* BaNi3Zn2 (space group P6/mmm), neutral Ne interstitial, 36-atom cell, from the pure elements: r²SCAN defect formation energy 2.15 eV
* Ta3W2Mo (space group #6), neutral V_Ta defect (next to 5 Ta and 3 W), 36-site supercell, all Δμ = 0 relative to the elemental phases: HSE06 (remark: doubtful: it includes the strain energy of another functional's geometry) defect formation energy 4.00 eV
* Ga3Al3NAs5 (space group Pm), neutral N-on-Ga antisite (site 1 of 3), 24-atom cell, from the pure elements: PET-OMAD-S (machine-learned potential) defect formation energy 3.31 eV
* Ca4PAsBr2 (space group #10), neutral Br_P defect, 32-site supercell, all Δμ = 0 relative to the elemental phases: HSE06 (remark: doubtful: it includes the strain energy of another functional's geometry) defect formation energy 1.13 eV
* AuGa2Se4 (space group #111), neutral V_Ga defect, 28-site supercell, all Δμ = 0 relative to the elemental phases: PBEsol defect formation energy 2.15 eV
* TiRuAgAl (space group #119), neutral Ag_Ti defect, 36-site supercell, all Δμ = 0 relative to the elemental phases: PBEsol defect formation energy 0.54 eV
* In2Al3PAs4 (space group #119), neutral As_i defect, 30-site supercell, all Δμ = 0 relative to the elemental phases: PBEsol defect formation energy 2.61 eV
* Sc4PS4 (space group #87), neutral V_S defect, 36-site supercell, all Δμ = 0 relative to the elemental phases: r2SCAN+rVV10 defect formation energy 4.83 eV
* BaMg4In8 (space group #12), neutral N_i defect, 26-site supercell, all Δμ = 0 relative to the elemental phases: HSE06 (remark: doubtful: it includes the strain energy of another functional's geometry) defect formation energy 0.64 eV
* ScPtGa (space group P-6m2), neutral B interstitial, 36-atom cell, from the pure elements: PBEsol (remark: doubtful) defect formation energy 0.37 eV
* Sr2CaAg2Al7 (space group #12), neutral V_Sr defect, 36-site supercell, all Δμ = 0 relative to the elemental phases: r²SCAN defect formation energy 2.10 eV
* Zr2RuGa8 (space group P4/mmm), neutral Zr vacancy, 44-atom cell, from the pure elements: HSE06 (remark: doubtful: it includes the strain energy of another functional's geometry) defect formation energy 2.07 eV
* GaAlN2 (space group P4/nmm), neutral Al-on-Ga antisite, 32-atom cell, from the pure elements: r2SCAN+D3(BJ)-ATM defect formation energy -2.54 eV
* MnFe2PtNi2 (space group #47), neutral V_Pt defect, 36-site supercell, all Δμ = 0 relative to the elemental phases: PET-OMat-S (machine-learned potential) defect formation energy 2.06 eV
* Pd3Au7 (space group #12), neutral Au_Pd defect (next to 10 Au and 2 Pd), 30-atom cell, Au-rich growth conditions: PET-MAD-S 1.6 (machine-learned potential) defect formation energy -0.13 eV
* AuAg5In2 (space group #55), neutral V_Au defect, 32-site supercell, all Δμ = 0 relative to the elemental phases: LDA (remark: doubtful: it includes the strain energy of another functional's geometry) defect formation energy 1.21 eV